{"compound": "CdZnSe2", "space_group": "I-42d, No. 122", "method": "r2SCAN+rVV10", "V/N [Å³/atom]": 25.2}
{"compound": "Tl2TiO3", "space_group": "Pnma, No. 62", "method": "r2SCAN+rVV10", "rigidity modulus [GPa]": 16, "E-modulus [GPa]": 42}
{"compound": "Rb3SnBr6", "space_group": "R-3, No. 148", "system": "(12-32) surface plane", "method": "r2SCAN meta-GGA", "surface energy γ [J m⁻²]": 0.14}
{"compound": "AlRuO4", "space_group": "P21/c", "system": "interstitial He", "method": "r2SCAN meta-GGA", "He–host binding energy for a single guest atom [eV]": -2.13, "partial atomic volume of a single added He atom [Å3]": 3.2, "change in total magnetic moment of the cell on adding one He atom [μB]": 0.00}
{"compound": "K2PbIn2O6", "space_group": "Cmcm", "method": "r2SCAN meta-GGA", "E_form [eV per atom]": -1.62}
{"compound": "Hf2CuAs", "space_group": "P21/m, No. 11", "system": "(012) surface plane", "method": "r2SCAN meta-GGA", "surface energy γ [J m⁻²]": 1.61}
{"compound": "PrAsO3", "space_group": "P21/m", "method": "r2SCAN+rVV10", "E_form [eV per atom]": -2.65}
{"compound": "Co23B6", "space_group": "Fm-3m, No. 225", "system": "(111) surface plane", "method": "r2SCAN meta-GGA", "electron work function [eV]": 4.53}
{"compound": "ZnPbBiSb", "space_group": "R3m", "system": "(11-23) surface", "method": "r2SCAN+rVV10", "surface energy γ [J m⁻²]": 0.52}
{"compound": "trigonal Na4Ti5O12", "method": "r2SCAN meta-GGA", "E_form [eV per atom]": -3.00}
{"compound": "Pt15Sc16GeO56", "space_group": "R-3m, No. 166", "method": "r2SCAN meta-GGA", "E_form [eV per atom]": -2.19}
{"compound": "clinopyroxene ZnSiO3", "method": "r2SCAN+U, scaled to measurement", "photoluminescence (PL) emission energy of divalent manganese from r2SCAN with a Hubbard U correction [eV]": 1.83}
{"compound": "Li5InSe4", "space_group": "P21/m, No. 11", "method": "r2SCAN meta-GGA", "V/N [Å³/atom]": 20.5}
{"compound": "ZrTiAl", "space_group": "P63/mmc, No. 194", "method": "r2SCAN meta-GGA", "crystallographic density D_x [g/cm3]": 4.87, "E_compound − E_competing phases [meV per atom]": 63, "E_coh [eV per atom]": 4.99, "DOS(E_F) [per eV per atom]": 0.63}
{"compound": "Pt2CuH2", "space_group": "I4/mmm, No. 139", "method": "r2SCAN meta-GGA", "net magnetization [μB/atom]": 0.00}
{"compound": "Cu2Mo3Se4", "space_group": "P-1", "method": "r2SCAN meta-GGA", "bulk modulus B [GPa]": 53}
{"compound": "AgZn2InTe4", "space_group": "I-42m", "method": "HSE06 hybrid DFT", "computed smallest direct gap [eV]": 1.46}
{"compound": "AlGe", "space_group": "P-1", "system": "interstitial B", "method": "r2SCAN meta-GGA", "partial atomic volume of a single added B atom [Å3]": 6.7, "change in total magnetic moment of the cell on adding one B atom [μB]": 0.00}
{"compound": "CdGa6Te10", "space_group": "C2, No. 5", "method": "r2SCAN+rVV10", "E_form [eV per atom]": -0.40}
{"compound": "calcium ferrite-type SrSc2O4", "experiment": "density = 4.59 g/cm³", "method": "r2SCAN meta-GGA", "crystallographic density D_x [g/cm3]": 4.60, "E_compound − E_competing phases [meV per atom]": -41, "E_coh [eV per atom]": 6.67}
{"compound": "Ni8GaB15O32", "space_group": "P1, No. 1", "method": "r2SCAN+U", "rigidity modulus [GPa]": 115, "E-modulus [GPa]": 290}
{"compound": "YNi4In6", "space_group": "P-6m2", "system": "(11-20) surface, no spin", "method": "r2SCAN meta-GGA", "surface energy γ [J m⁻²]": 1.03}
{"compound": "Nb2Fe3Al", "space_group": "P63/mmc, No. 194", "method": "r2SCAN meta-GGA", "net magnetization [μB/atom]": 0.00}
{"compound": "BeHf6N4", "space_group": "C2/m, No. 12", "method": "r2SCAN meta-GGA", "net magnetization [μB/atom]": 0.00}